Calculated properties

At the transition-state theory on HSE06-D3(BJ)//r2SCAN+rVV10 level, the reaction GeH3CH3(g) → GeH2CH3* + H* (dissociative adsorption) at the two atoms of one dimer (bare Si and bare Si) on clean Si(001)-2x1 (2.36 nm² simulation cell) (remark: r2SCAN+rVV10 missed its lab check on barriers) shows a log10 of the reaction rate per free site in s⁻¹ from the gas at 1 Torr and 400 °C of 4.4, a log10 of the reaction rate per free site in s⁻¹ from the gas at 1 Torr and 600 °C of 3.8, a log10 of the reaction rate per free site in s⁻¹ from the gas at 1 Torr and 800 °C of 3.5, a log10 of the reaction rate per free site in s⁻¹ from the gas at 1 Torr and 1000 °C of 3.4, a log₁₀ of the first-order rate constant for reaction from the adsorbed state, in s⁻¹, at 400 °C of 9.9 and a log₁₀ of the first-order rate constant for reaction from the adsorbed state, in s⁻¹, at 600 °C of 10.4.